| formula | system | method | remark | result |
|---|---|---|---|---|
| the aqueous cleavage of the Si-Si bond of SiH3-SiH3 (a cluster model of silicon) by HF | 3 further explicit waters, etchant at 1 mol/L, associative path | DLPNO-CCSD(T)/CBS//B3LYP-D4 plus ωB97M-V/SMD solvation | this method missed its lab check | largest free energy barrier at 25 °C measured from the reactants or any preceding minimum 124.0 kJ mol⁻¹; lg(k/s⁻¹) per bond from Eyring theory at 25 °C and c(etchant) = 1 mol/L -8.9 |
| (2×1) Si(100) with one hydrogen atom chemisorbed on each atom of the surface dimers | etch step (*Si)2(*SiH)SiF + HF(g) + H2O(g) → (*Si)(*SiH)SiF2 + *SiH + H2O(g) (HF breaking the Si-Si back bond, with H2O as the proton's relay; biaxially strained by -2%), simulation cell of 1.14 nm² | HSE06-D3(BJ)//r2SCAN+rVV10 | r2SCAN+rVV10 missed its lab check on barriers; a higher saddle may lie on the way; the saddle covers only a later part of the step; the saddle covers only part of the step | reverse activation barrier with respect to the adsorbed final state 1.48 eV |
| Cu(100) with its terrace covered by 3.9 Br per nm² | etch step *CuBr + *Br → CuBr2(g) (the Cu is an adatom, and takes Br from the terrace), surface area of 1.01 nm² per cell | RPBE//r2SCAN+rVV10 | not checked against measurements; the open-shell product is less sure | overall barrier including desorption (largest rise from any state to a later one) 1.99 eV |
| hydroxyl-covered monoclinic HfO₂(001) with a bridging OH density of 7.6 × 10¹⁴ cm⁻² | C atom (in C8H25HfN4; bonded to 3 H and N; C-N 1.45 Å; one of 6 alike) of reacted Hf(NMe2)4 (turned into C8H25HfN4 (with H from the slab, on Hf and O)), adsorbed at an areal density of 0.95/nm² | r2SCAN ΔSCF on r2SCAN+rVV10 geometries | its lab check passed, but had no case like this; other products may be lower | C 1s core-electron binding energy (CEBE) from the adsorbate-free substrate's vacuum level on a scale anchored to one measured line 291.04 eV |